Computed values

PET-OMAD-S (machine-learned potential) gives Al2Ga3As4Sb (space group Cm, monoclinic) a volume of 23.9 Å3/atom.
HSE predicts that Rb2PdO2 (space group Cmc21) has a volume of 18.4 Å3/atom.
GGA-PBEsol gives Li2TlAlS4 (space group C2) a volume of 21.5 Å3/atom.
r²SCAN gives BiAu2Sr2 (space group P4/mbm, tetragonal) a volume of 28.7 Å3/atom.